otherwise H-covered Si(110), reaction SiH3* + H* → SiH2* + H2(g) (elimination from an adsorbed fragment; the group's H leaves with the other site's H) at two bonded surface atoms (Si-SiH3 and Si-H), 1.25 nm² cell / transition-state theory on HSE06-D3(BJ)//r2SCAN+rVV10 (remark: not checked against measurements) / log10 of k in 1/s for the activated step at a temperature of 400 °C -6.5 / log10 of k in 1/s for the activated step at a temperature of 600 °C -2.1 / log10 of k in 1/s for the activated step at a temperature of 800 °C 0.7 / log10 of k in 1/s for the activated step at a temperature of 1000 °C 2.7
H-terminated Si(001)-(2×1), reaction H* + H* → H2(g) (recombinative desorption) at facing atoms of two dimer rows (Si-H and Ge-H), 2.36 nm² simulation cell / transition-state theory on rev-vdW-DF2//r2SCAN+rVV10 (remark: r2SCAN+rVV10 missed its lab check on barriers; the path was followed in a higher electronic state) / log10 of k in 1/s for the activated step at a temperature of 400 °C -1.2 / log10 of k in 1/s for the activated step at a temperature of 600 °C 2.1 / log10 of k in 1/s for the activated step at a temperature of 800 °C 4.2 / log10 of k in 1/s for the activated step at a temperature of 1000 °C 5.6
amorphous SiO2 with 4.1 OH per nm², reaction O-Si(SiCl3)Cl2* + H2O → O-Si(SiCl3)Cl(OH)* + HCl (co-reactant's ligand exchange; following O-H* + Si2Cl6 → O-Si(SiCl3)Cl2* + HCl; the grafted Si is bonded to one O of the surface; SiCl3 = trichlorosilyl), 1.45 nm² cell / transition-state theory on r2SCAN+rVV10 (remark: this method missed its lab check on barriers; a higher saddle may lie on the way; one patch of a glass that a learned potential made) / log₁₀ of the first-order rate constant for reaction from the adsorbed state, in s⁻¹, at 300 °C 6.8 / log₁₀ of the first-order rate constant for reaction from the adsorbed state, in s⁻¹, at 400 °C 7.4